DFT results

compound & system & method & remark & smallest-magnitude ¹¹B A-tensor principal component [MHz] & principal ¹¹B hyperfine coupling constant with the second-largest absolute value [MHz] & ¹¹B hyperfine tensor eigenvalue of largest magnitude [MHz] & core spin-polarisation contribution to the ¹¹B Fermi contact term [MHz] \\
\hline
cubic boron nitride & magnesium replacing boron, charge 0, spin 1/2, about C3v symmetry, nucleus: B with 4 N at 1.53 to 1.57 Å, 1.53 Å from the atom with the most spin, mean of 3 alike & HSE & in a test radical the isotropic part was over 25% off the all-electron value & -14.5 & -18.1 & -20.7 & 1.07 \\